{"formula": "Pt6CrAs", "sg": "P4/mmm", "xc": "PET-OMat-S (machine-learned potential)", "ΔEf [eV atom⁻¹]": -0.13}